{"compound": "Br1 Cl1 Cs2 I4 Pb1", "space_group": "No. 107", "method": "PET-OMat-S (machine-learned potential)", "remark": "doubtful: it relaxed to a cell whose proportions differ from the given one's by over 8%", "volume [Å³/atom]": 45}
{"compound": "ZnIn4P4Se", "space_group": "R3m", "method": "HSE06", "energy of formation [eV/atom]": -0.4}
{"compound": "MgLaCuP2", "space_group": "P3m1", "system": "-2.4% biaxial strain in the (11-20) plane, other dimensions held", "method": "r²SCAN+SOC", "energy relative to the unstrained cell [meV/atom]": 15.27, "mean in-plane stress, positive in tension [GPa]": -5.230}
{"compound": "La1 O6 Ta1 Zr1", "space_group": "No. 102", "method": "PBEsol", "lowest optical phonon at the zone centre (negative if imaginary) [cm⁻¹]": -42.39, "mean electronic relative permittivity": 5.074, "long-wavelength refractive index (mean over directions)": 2.252, "birefringence (extraordinary less ordinary index)": 0.061}
{"compound": "Mn1 Pt5", "space_group": "No. 65", "method": "PBEsol", "density of states within about 0.2 eV of the Fermi level [states/eV per atom]": 1.056, "spin polarisation near the Fermi level [%]": 22.37, "shear modulus (Hill average) [GPa]": 91.61, "Young's modulus (Hill average) [GPa]": 245.6, "largest spin moment on one atom [μB]": 3.727, "Poisson's ratio (Hill average)": 0.341}
{"compound": "Cd1 N6", "space_group": "No. 5", "system": "-2.4% uniaxial strain along [100]", "method": "DD-r²SCANH", "theoretical smallest direct gap [eV]": 4.909}
{"compound": "Ga2 Mg1 S1 Se1 Te2", "space_group": "No. 1", "method": "PBEsol", "mean electronic relative permittivity": 7.826, "long-wavelength refractive index (mean over directions)": 2.797}
{"compound": "At2 Cd1", "space_group": "No. 166", "system": "at 0.5 GPa", "method": "optB88-vdW", "lowest optical phonon at the zone centre (negative if imaginary) [cm⁻¹]": 38.25}